Within r2SCAN, TiIrGe(001) [#62] (11.0 Å film) is found to have a work function φ of 4.26 eV. BaAgCuSb2(100) [#129] (7.1 Å film) was studied in HISS, where its work function φ equals 4.25 eV. Within r2SCAN, a chlorine-for-sulfur substitution (Cl_S) in a sheet of Mo2SSe2Te (1 in 6) (remark: doubtful) is found to have a work function φ of 4.14 eV. Co4PdNi(010) [#38] (6.4 Å film) was studied in PBEsol, where its work function φ equals 4.60 eV. Sr3Al2Sn4(010) [#12] (9.1 Å film) was studied in r2SCAN, where its work function φ equals 3.39 eV. VNiGe(010) [#11] (6.1 Å film) was studied in HSE06, where its work function φ equals 4.68 eV. Within PBEsol, TiCuGeSi(100) [#129] (9.0 Å film) is found to have a work function φ of 4.61 eV. YIrGe(010) [#62] (6.4 Å film) was studied in PBEsol, where its work function φ equals 3.95 eV.